ordered Sc0.25Ga0.75N [Cm, #8], interstitial Pd (Pd_i); r2SCAN, against HSE06's band edges; depth of the donor charge transition level from the CBM 2.07 eV; ionization energy of the deepest defect level, measured from the nearer band edge 1.32 eV
europium platinum boride Eu3Pt13B2 [P6/mmm, #191]; r2SCAN+rVV10 (remark: the magnetic order is undecided); maximum magnetic moment on an individual atom 6.66 μB; saturation magnetisation μ_0M_s 0.75 T; magnitude of the spin polarisation P at the Fermi energy 36 %; magnetic energy difference ΔE = E_other − EFM (lowest-energy other order) 4 meV per magnetic atom
scandium nitride Sc2N [P-3m1, #164]; r²SCAN; crystallographic density Dx 3.57 g/cm^3; energy relative to the most stable decomposition products 50 meV atom⁻¹; cohesive energy (E_coh) 5.70 eV per atom; density of states at the Fermi level 0.44 per eV per atom
titanium nitride Ti3N2 [C2/m, #12]; r²SCAN; formation energy -1.64 eV per atom
Mg3 S2 Se1 [P-3m1, #164]; the study of doping limits (r2SCAN, against HSE06's band edges); EF − EV at the p-type doping limit -0.17 eV; n-type dopability limit below the conduction-band minimum (CBM) -0.008 eV
As2 Ca4 Se1 [I-42d, #122]; HSE; formation energy -1.55 eV per atom
MAB phase Mn2AlB2 [Cmmm, #65]; r²SCAN; formation energy -0.40 eV per atom
In1 S3 Sb1 [Pnma, #62], (0 0 1) face; r2SCAN+rVV10; specific surface energy 0.21 J/m2
DyPd7Au4 intermetallic [P4/mmm, #123]; r²SCAN; B0 157 GPa
B1 C3 Si28 [I-43m, #217]; B3LYP; mean atomic volume 17.9 Å3/atom
ordered Ge0.5Si0.5S2 [I-4, #82]; r2SCAN, averaged at 300 K, over all directions; average hole effective mass 1.57 m_e
HfSnO4 [P2/c]; r²SCAN; B0 198 GPa
Bi2 Ca1 F4 Se2 [I4/mmm, #139]; HSE; theoretical band gap 2.13 eV
Pt4Cu intermetallic [I4/m, #87]; r²SCAN; formation energy -0.09 eV per atom
Ca2AlTaO6 [P21/c]; HSE; theoretical min. direct gap 5.99 eV; crystallographic density Dx 5.77 g/cm^3; energy relative to the most stable decomposition products -16 meV atom⁻¹
LaIn5 intermetallic [Immm, #71]; r²SCAN; magnetization M 0.00 μB per atom
BaPd3Au2 intermetallic [Cmmm, #65], (2 2 1) face; r²SCAN; WF 3.75 eV
PdRu2Nb4Te12 [C2/m]; r2SCAN+rVV10; theoretical band gap 0.00 eV
ordered TiGe1.5Si0.5 [Pmma, #51], Cd in dilute solid solution; r²SCAN; solution energy of Cd 0.43 eV; enthalpy of solution of Cd at saturation 0.43 eV; misfit volume of Cd 6.8 Å3
Zn7PbSi8Sb4As12 [P1]; r2SCANh; theoretical band gap 0.63 eV
Mg2TiRh3 intermetallic [Cmmm, #65]; a learned potential, at 300 K with vibrations, on a structure that the potential relaxed and DFT didn't; volume at 300 K from a machine-learned potential including vibrational effects 14.59 Å3/atom
sodium uranium oxide NaU3O8 [P-62m, #189]; r²SCAN; maximum magnetic moment on an individual atom 0.89 μB; saturation magnetisation μ_0M_s 0.00 T; magnetic energy difference ΔE = E_other − EFM (lowest-energy other order) -12 meV per magnetic atom
rocksalt HfN, (1 0 0) face; GGA-PBEsol; WF 2.33 eV [experimental value: HfN (Fm-3m): work function 3.7 eV]
Ni3Ir2 intermetallic [R-3m, #166]; r2SCAN, from the Fermi surface; average unscreened plasma frequency 6.36 eV